DFT results

At the r2SCAN+rVV10 level, an As atom (in AsH2; bonded to 2 H, and to 2 Al of the surface) of reacted AsH3 (split into AsH2 (on Al) and H (on N)) on bare AlN(10-10) (coverage 1.08 per nm²) (remark: other products may be lower) shows a d(As–H) of 1.50 Å, a closest As–Al contact distance to the surface of 2.57 Å, a longest As–Al bond length to the surface of 2.59 Å and a vertical position with respect to the top non-H surface atom prior to adsorption of 2.1 Å.
According to r2SCAN+rVV10, an As atom (bonded to 3 H, and to Zr of the surface) of intact adsorbed AsH3 on hydroxylated m-ZrO2(-111) at a bridging OH coverage of 4.5 nm⁻² (adsorbed at a surface density of 0.75 × 10¹⁴ per cm²) has a d(As–H) of 1.51 Å, an adsorbate–substrate bond distance d(As–Zr) of 3.09 Å and a vertical position with respect to the top non-H surface atom prior to adsorption of 1.4 Å.